Formula & Space group & Method & Result \\
\hline
SrNi$_{2}$O$_{5}$ & C2/c & r²SCAN+rVV10 & theoretical lowest direct bandgap 1.30 eV \\
Mg3BePo4 & P-43m & HSEsol & theoretical lowest direct bandgap 1.80 eV; ρ 5.80 g cm⁻³; decomposition energy ΔE$_{d}$ (compound minus competing phases) 35 meV/atom \\
Na$_{2}$YO(PO$_{4}$) & P4/nmm & HSE & theoretical lowest direct bandgap 5.61 eV \\
MnFeF$_{6}$ & P-3 & r²SCAN+U & theoretical lowest direct bandgap 1.57 eV \\